DFT results

Compound  Space group  System  Method  Remark  Calculated band gap E$_g$ [eV]
Ba2TiSe4  I4/mmm  (100) surface, 7.4 Å film  HSE06  doubtful: the cell's symmetry or starting geometry may have kept it from a lower structure  0.46
Nb$_8$V$_2$Mo  No. 12  (110)-oriented surface, thickness t = 8.7 Å  r2SCAN  -  0.00
Ag$_2$TlAsS$_4$  No. 23  (010)-oriented surface, thickness t = 16.9 Å  HISS  doubtful: the cells may differ in a second way, such as a distortion that only some of them made, so their differences needn't come from the stated change  2.35
SrSbO$_2$Cl  No. 63  (100)-oriented surface, thickness t = 11.3 Å  r2SCAN  -  2.25